## non-crystalline InGaZnO₄ formed by cooling at 270 kelvin per picosecond, In atom (bonded to 5 O; 3.90 Å from the defect) at an O vacancy holding two H (charge 0; as two H on metals; the missing O was bonded to 3 Zn; nearest metals Zn at 1.6 Å, Zn at 2.1 Å, Zn at 2.3 Å, Zn at 3.1 Å and In at 3.7 Å)
LAK on r²SCAN geometries results
remark: such values missed their lab check, which had only other elements; a learned potential made the glass
¹¹⁵In C_Q: -230 MHz